Computed values

Calculations on the Ga-doped a-Ti₀.₅₀(Si,Ge)0.50/Si₀.₅Ge₀.₅ contact (sample 9, dopant on Ge site 3 in plane 5, with 3 Ge and 1 Si neighbors) with DFT (r2SCAN) yield a dopant-induced volume change ΔV of -3.33 Å3, an energy remaining after the dopant is removed of 0.00085 eV and a size of the volume change retained after the dopant is taken out of 0.38 Å3.